Calculated properties

Compound & Case & Theory & Remark & Zero-point correction to the reaction energy (from the separated reactants to the product) [eV] \\
\hline
Si$_{0.5}$Ge$_{0.5}$(100) (2×1) reconstruction with one H on each atom of the dimers & etch step (*Ge)2(*GeH)SiH + F2(g) → (*Ge)2SiHF + *GeHF (F2 breaking the Si-Ge dimer bond), Si site with initial d(Si–H) = 1.49 Å and d(Si–Ge) = 2.38, 2.39, 2.44 Å, 1.22 nm² supercell & r2SCAN+rVV10 & one random arrangement of the alloy & 0.08 \\
otherwise hydrogen-covered silicon (110) surface & reaction GaCl3(g) → GaCl2* + Cl* (dissociative adsorption) at two bonded surface atoms (bare Si and bare Si), cell cross-section 1.25 nm² parallel to the surface & r2SCAN+rVV10 & - & 0.05 \\
(101) surface of α-cristobalite SiO$_2$ with 4.9 fluorine atoms per square nanometer & etch step (*O)2SiF2 + ClF3(g) → (*O)SiF3 + *OClF2 (ClF3 breaking the Si-O back bond; once the site has reacted with 1 HF), computational cell spanning 1.63 nm² in the surface plane & r2SCAN+rVV10 & other bonds change too & 0.03 \\